DFT results

ErHfZnSi2 (space group Pmm2) by r2SCAN → formation energy from the elements -0.71 eV per atom
Sb2Si2Te15 (space group P-31m), no spin by r2SCAN+rVV10 → V/N 33.1 Å³ per atom